{"compound": "SnCa3S4", "space_group": "#123", "method": "PBEsol", "elastic Debye temperature [K]": 387.0}
{"compound": "Sr4Ir2Pt2C3N", "space_group": "Fmmm", "method": "MACE-MPA-0 (machine-learned potential)", "elastic Debye temperature [K]": 250.2}
{"compound": "Pb4SnS2Te3", "space_group": "#8", "method": "r2SCAN", "elastic Debye temperature [K]": 166.5}
{"compound": "MgBaOS", "space_group": "#186", "method": "PBEsol+U", "elastic Debye temperature [K]": 296.9}
{"compound": "Sc2SnGeO7", "space_group": "Cm", "method": "PBEsol", "elastic Debye temperature [K]": 448.4}
{"compound": "AlNaSiSe4", "space_group": "#82", "method": "HSE12", "elastic Debye temperature [K]": 212.7}
{"compound": "Cs2NaRhI4Br2", "space_group": "C2/m", "method": "PBEsol", "elastic Debye temperature [K]": 94.00}
{"compound": "AlLi2BaS4", "space_group": "#23", "method": "PBEsol", "elastic Debye temperature [K]": 244.4}
{"compound": "ZrHfN", "space_group": "#156", "method": "PBEsol", "elastic Debye temperature [K]": 328.8}
{"compound": "TaBa2RbO5", "space_group": "#71", "method": "PBEsol", "elastic Debye temperature [K]": 299.3}
{"compound": "Sc4Sb2AsTe", "space_group": "Cmmm", "method": "r2SCAN", "elastic Debye temperature [K]": 337.1}
{"compound": "TaPSe", "space_group": "#71", "method": "r2SCAN", "elastic Debye temperature [K]": 380.6}